DFT results

CSi9 (R3m)
functional: HSE06
computed band gap: 0.00 eV

SnMoS3Te (P3m1), at 4 GPa
functional: r2SCAN+D3(BJ)
computed band gap: 0.00 eV

Sn3S4Se2 (C2/m), uniaxial ε_[010] = -4.5%, ε⊥ = 0
functional: PBEsol+D3(BJ)
computed band gap: 0.38 eV

In5N3Sb2 (R-3m), in the In5N3As2 lattice
functional: HSE06
computed band gap: 0.00 eV

NaMgBi (F-43m)
functional: r2SCAN
computed band gap: 0.57 eV

CrMoRu (Imma)
functional: r2SCAN
computed band gap: 0.00 eV

zinc-blende CdS (F-43m), -1% uniaxial strain along [110]
functional: LDA
computed band gap: 0.78 eV
experiment: unstrained CdS (sphalerite, F-43m): band gap 2.42 eV (298 K)

PtPd3Mn4 (I4/mmm)
functional: HSE06
computed band gap: 0.00 eV